DD-PBE0 on HSE06 geometries run on zinc-blende GaAs (F-43m), sulfur–hydrogen complex (S_{As}–H_{i}), charge +1, spin 1/2, about C3v symmetry, nucleus: As with 4 Ga at 2.42 to 2.46 Å, 3.64 Å from the atom with the most spin, mean of 3 alike (remark: this charge is never the stable one) finished: eQV_zz/h at the ⁷⁵As nucleus = 11.5 MHz, integrated spin magnetization in the atom's Voronoi volume = 0.006 electrons